Ag2In (space group P42/mnm, No. 136) was studied in DFT (r2SCAN), where its bulk modulus B_0 equals 83 GPa.
Within ensemble Monte Carlo (on r2SCAN's valleys corrected by HSE06), Zn3BeSe4 (space group P-43m, No. 215) is found to have a drop in electron drift velocity from its peak to its value at twice the peak field of 34 %, an electron v_d,max of 1.81 10⁷ cm/s, an E-field to attain 90% of max. electron velocity of 32 kV/cm, a longitudinal electron mobility (∥ E, Monte Carlo) of 670 cm2/V·s, a field E_peak of maximum electron drift velocity of 42 kV/cm and an ensemble-averaged electron energy at a field strength of 100 kV/cm of 0.789 eV.
Within DFT (r2SCAN), strontium tellurite (space group R-3, No. 148) is found to have an a-axis lattice thermal conductivity at 300 K (r2SCAN, phonon BTE) of 0.87 W/m·K, a r2SCAN lattice thermal conductivity κ_L in the b direction at 300 K from the phonon Boltzmann equation of 0.87 W/m·K, a lattice thermal conductivity κ_L in the c direction at 300 K from the phonon BTE with the r2SCAN functional of 1.03 W/m·K, a MFP below which phonons contribute 50% of κ_lat at 300 K (r²SCAN, BTE) of 11.5 nm, an average lattice thermal conductivity κ_L at 300 K without isotope scattering (Boltzmann transport equation, r2SCAN) of 0.92 W/m·K and a four-phonon contribution to the total scattering rate of heat-carrying phonons at 300 K (BTE, r2SCAN) of 29.2 %.
Within Boltzmann equation in r2SCAN, Cd2OTe (space group I-42d, No. 122) (remark: without scattering by electrons) is found to have a κ_L,max/κ_L,min at 300 K (r2SCAN, BTE) of 1.04, a κ_lat along the lowest-conductivity axis (T = 300 K, BTE, r²SCAN) of 2.34 W/m·K and an average κ_L (r2SCAN, 300 K) of 2.4 W/m·K.
The (110) face of RhIrB (space group Pnma, No. 62) was studied in DFT (r2SCAN), where its γ_surf equals 2.4 J m-2.
Within r2SCAN, from the Fermi surface, Rh2Si (space group Pnma, No. 62) is found to have an average Drude plasma frequency of 3.10 eV.
Within DFT (r2SCAN), Sc2Fe3Co (space group R-3m, No. 166) is found to have a bulk modulus B_0 of 128 GPa.
Within the RPA on the rivals' mixture (on r2SCAN's orbitals), CaTi2O4 (space group Cmcm, No. 63) is found to have a RPA energy relative to competing phases of 20 meV atom⁻¹.
Within hybrid DFT (HSE06), monoclinic disilver carbonate is found to have a calculated minimum vertical gap between the valence and conduction bands of 2.67 eV.
Within phonons at Γ and the response to a field (r2SCAN+rVV10), In2TeSe4 (space group I4/m, No. 87) is found to have a DC dielectric constant specified in the AMSET settings of 18.5 and an effective energy of the polar optical phonons of 23 meV.
Within DFT (r2SCAN), CoSb2-type iridium dinitride is found to have a ρ of 13.31 g cm⁻³, an energy above the lowest-energy combination of other phases of 323 meV atom⁻¹ and an E_coh of 5.26 eV per atom.
Sr3V5O12 (space group Ia-3d) (gap: own, wavelength: 700, thickness: 500) was studied in r2SCAN+U with independent particles and r2SCAN+U's gap, where its polarization anisotropy of the absorption onset equals 0.09 eV, its absorption coefficient at 700 nm equals 10.56 per μm, its theoretical maximum solar cell efficiency for a film 500 nm thick equals 10.4 % and its high-frequency dielectric constant ε_∞ in the independent-particle approximation equals 9.63.
PtCdBi (space group F-43m) (gap: HSE06, wavelength: 193, period: 100, width: 30, height: 150) was studied in r2SCAN, with independent particles, where its 193 nm refractive index (RI) of the film equals 1.06 and its imaginary refractive index k of the film at 193 nm equals 2.02.
Within ensemble Monte Carlo (on r2SCAN's valleys corrected by HSE06), AgMg2InTe4 (space group I-42m, No. 121) is found to have a drop in electron drift velocity from its peak to its value at twice the peak field of 20 %, an electron v_d,max of 1.16 10⁷ cm/s, an E-field to attain 90% of max. electron velocity of 18 kV/cm, a longitudinal electron mobility (∥ E, Monte Carlo) of 750 cm2/V·s, an ensemble-averaged electron energy at a field strength of 20 kV/cm of 0.106 eV and an average electron velocity over the first 50 nm at 20 kV/cm of 0.93 10⁷ cm/s.
strontium diazide (space group Fddd, No. 70) was studied in r2SCAN+rVV10, where its max. AOFM for longitudinal acoustic waves equals 14.37 10⁻¹⁵ s³/kg, its Brillouin figure (n⁷p²/ρv)_max equals 721 10⁻⁹ m² s/kg, its pressure coefficient of the mean refractive index equals 13.50 10⁻³ per GPa and its largest stress-optical coefficient equals 25.45 per TPa.
barium cerium(IV) phosphate (space group C2/m, No. 12) was studied in hybrid DFT (HSE06), where its calculated minimum vertical gap between the valence and conduction bands equals 3.32 eV and its bandgap calculated with spin–orbit coupling (SOC) equals 3.20 eV.
Within r2SCAN+rVV10, TlIBr2 (space group R-3m, No. 166) is found to have a ρ of 4.59 g cm⁻³, an energy above the lowest-energy combination of other phases of 111 meV atom⁻¹ and an E_coh of 2.12 eV per atom.
MnRh4 (space group I4/m) was studied in DFT (r2SCAN), where its volume per atom equals 14 Å^3/atom.
The (110) surface of RuRh8 (space group I4/mmm) was studied in DFT (r2SCAN), where its work function equals 5.0 eV.
Within Boltzmann equation in r2SCAN+U, with Li's mass set to 63.5, LiMnVO4 (space group Cmcm, No. 63) (temperature: 300, mass of: Li, mass: 63.5) (remark: without scattering by spins) is found to have a b-axis κ_L at 300 K (r2SCAN+U, phonon BTE, one element's mass altered) of 3.49 W/m·K and a r²SCAN+U Boltzmann transport lattice thermal conductivity κ_lat along c at 300 K with one element assigned a different mass of 4.24 W/m·K.
MgZrBi (space group P4/nmm, No. 129) was studied in DFT (r2SCAN), where its volume per atom equals 24 Å^3/atom.
Within r2SCAN, with independent particles, ErMn3Fe3Sn6 (space group P6mm) is found to have an imaginary refractive index k of the film at 365 nm of 2.73 and a 365 nm refractive index (RI) of the film of 2.68.
GaS2 (space group P-1, No. 2) was studied in r2SCAN+rVV10, where its ρ equals 3.34 g cm⁻³, its energy above the lowest-energy combination of other phases equals 118 meV atom⁻¹ and its E_coh equals 3.62 eV per atom.
Within DFT-PBEsol, Sr11Ga4Sn3 (space group Fm-3m) is found to have a net magnetic moment μ of 0.0 μ_B/atom.